First-principles data

r2SCAN run on baddeleyite-type HfO2, nearest-neighbor F_O–N_O pair, charge 0, on the O site with 3 Hf at 2.04 to 2.14 Å and the O site with 4 Hf at 2.14 to 2.25 Å, atom: Hf with 5 O at 2.05 to 2.23 Å, 1 N at 2.11 Å and 1 F at 2.31 Å, 2.1 Å from the defect finished: ground-state Bader charge of Hf = 2.60 e, change in Hf Bader charge relative to the perfect crystal = -0.05 e